crystal	case	method	remark	quadrupole coupling C_Q of ¹⁷O [MHz]	field-gradient asymmetry η
InGaZnO4 (amorphous, low density, 5.24 g/cm³)	O atom (bonded to 3 In; 3.49 Å from the defect) at an O vacancy (charge +2; the missing O was bonded to 3 In and 1 Zn; nearest metals In at 2.4 Å, In at 2.6 Å, Zn at 2.8 Å, In at 3.2 Å and Zn at 3.3 Å)	r²SCAN	such values missed their lab check; a learned potential made the glass; includes a lasting rearrangement of the glass	5.97	0.43